First-principles data

Rh (rhodium) (Fm-3m), substitutional Pd solute on the Rh site at a coherent (111) twin boundary; DFT (r2SCAN) (remark: not checked against measurements); segregation energy (on the site nearest the fault plane, negative if bound) -0.020 eV